Simulation summary

Crystal & Space group & Theory & Position of the strongest Raman peak above 50 cm⁻¹ (HSE06) [cm^-1] & HSE06 Raman efficiency of the most intense line above 50 cm⁻¹ [10⁻⁹ per cm and steradian] & Total Raman scattering efficiency above 50 cm⁻¹ (HSE06, LO modes excluded) [10⁻⁹ per cm and steradian] & HSE06 area fraction of the strongest peak in the Raman spectrum [%] & Frequency of the highest optical mode at Γ calculated with the HSE06 hybrid functional, neglecting LO–TO splitting [cm^-1] \\
\hline
beta-B2O3 & Cmc21 & HSE06 & 285 & 23.5 & 32.0 & 73 & 1276 \\